Computed values

Formula & Symmetry & Method & Bulk modulus [GPa] \\
\hline
Ga5Co6Mg & Immm & DFT-r2SCAN & 148 \\
TiNF (titanium nitride fluoride) & Pmmn & r²SCAN+rVV10 & 84 \\
Ru2O5 & C2/m & DFT-r2SCAN & 125 \\
Ba2AuIn3 & Cm & DFT-r2SCAN & 37 \\
SnZnCe & P63/mmc & DFT-r2SCAN & 62 \\
AuCuCa2 & Amm2 & DFT-r2SCAN & 47 \\
AuCoGe2 & R-3m & DFT-r2SCAN & 115 \\
CaLiN & Pnma & DFT-r2SCAN & 75 \\